4H-SiC, pair made of a fluorine dopant on a carbon site and an arsenic dopant on a silicon site, 4H, Q = 0, Si–C bonds of 1.89–1.90 Å (4 bonds) at the Si site and 1.89 Å (4 bonds) at the C site by r2SCAN (remark: such values missed their lab check) → ΔE<sub>B</sub>(C 1s) relative to the perfect crystal (initial state, mean of 2 atoms 3.7 Å from the defect centre) -0.08 eV, initial-state Si 2p core-level binding energy shift relative to the pristine crystal for an atom 4.1 Å from the defect center 0.07 eV
cubic C in Fd-3m, #227, pair made of the vacancy and germanium at a substitutional site, charge -1, spin 1/2, about C2h symmetry, nucleus: C with 4 C at 1.52 to 1.56 Å, 1.52 Å from the atom with the most spin, mean of 4 alike by r2SCAN on HSE06 geometries → Voronoi atomic spin population ρ 0.005 electrons